Computed values

a tunnelling model on HSE06 with spin–orbit coupling gives Ga for Si in the film (site 13, with 4 Ti, 2 Ge and 1 Si as neighbours) at a contact of amorphous Ti0.33(Si,Ge)0.67 on Si0.5Ge0.5, sample 4 a log10 of the specific contact resistance in Ω cm² of -8.65.